{"compound": "cubic Y-Ni-Au compound Y12Ni6Au", "space_group": "No. 204", "method": "DFT-r2SCAN", "logarithmic volume derivative of the magnetic moment": 6.79, "bulk modulus B [GPa]": 56.2}
{"compound": "orthorhombic Ti-Mn-Pt compound Ti4Mn3Pt", "space_group": "No. 47", "method": "DFT-r2SCAN", "logarithmic volume derivative of the magnetic moment": 8.20, "bulk modulus B [GPa]": 150}